Q: What does r²SCAN+rVV10 give for the etch step (*O)3SiF + H2O(g) → (*O)2SiF(OH) + *OH (H2O breaking the Si-O back bond) on amorphous SiO2 surface with 4.1 fluorine atoms per square nanometer (at the Si that starts bonded to F at 1.56, O at 1.61, O at 1.62 and O at 1.64 Å, whose 1.62 Å bond breaks, 1.45 nm² cell) (remark: one patch of a glass that a learned potential made; one site of one small amorphous model; the surface is metastable, as it has a lower form)?
A: The r(Si–O) (newly formed bond, product) is 1.62 angstrom and the r(O–H) (newly formed bond, product) is 0.97 angstrom.